rev-vdW-DF2//r2SCAN+rVV10 predicts that the reaction O-H* + Ru(tmm)(CO)3 → O-Ru(CO)3(tmm·H)* (Ru(tmm)(CO)3 = tricarbonyl(trimethylenemethane)ruthenium) at a full inhibitor layer of butylphosphonic acid (bound by BuPO3H2 + OH* → PC4H10O3* + H2O; 5.4 per nm²) on amorphous Al2O3 with 7.2 OH per nm² (1.11 nm² cell) (remark: not checked against measurements; a structure isn't fully relaxed; from a constrained structure, not a true saddle; one patch of a glass that a learned potential made; the reference layer relaxed to a lower form; the slab has a lower form) has a transition-state energy (relative to the separated reactants) of 13.43 eV, an activation barrier (from the adsorbed state) of 13.93 eV and a shift of the transition-state energy by the inhibitor (inhibited less uninhibited surface, each at its best site) of 12.73 eV.